At the r²SCAN+U level, manganese(II) selenate in Pmn2$_{1}$, #31 shows a bulk elastic modulus of 68 GPa. At the DFT-r2SCAN level, Ni4 P2 Ti1 in P4$_{2}$/mnm, #136 shows a bulk elastic modulus of 208 GPa. At the DFT-r2SCAN level, Ag1 Ga1 La1 Mg1 in F$\bar{4}$3m, #216 shows a bulk elastic modulus of 61 GPa. At the r²SCAN+rVV10 level, Mn1 Nb1 Se4 in C2/m, #12 shows a bulk elastic modulus of 36 GPa. At the r²SCAN+rVV10 level, magnesium thiochromite in P$\bar{3}$m1, #164 shows a bulk elastic modulus of 54 GPa. According to DFT-r2SCAN, Ir4 La2 Ni1 Si3 in P$\bar{4}$m2, #115 has a bulk elastic modulus of 176 GPa. At the DFT-r2SCAN level, Co2 In5 Ti4 in P2/m, #10 shows a bulk elastic modulus of 103 GPa. At the DFT-r2SCAN level, Co1 Ga5 Tm1 in P4/mmm, #123 shows a bulk elastic modulus of 100 GPa. At the r²SCAN+rVV10 level, YbPo in Fm-3m shows a bulk elastic modulus of 39 GPa. According to DFT-r2SCAN, TiNbAs2 in P-3m1 has a bulk elastic modulus of 136 GPa. According to DFT-r2SCAN, Nd2Re3Si5 in P4/mnc has a bulk elastic modulus of 164 GPa. At the DFT-r2SCAN level, Sc6ZnSb2 in P-62m shows a bulk elastic modulus of 73 GPa.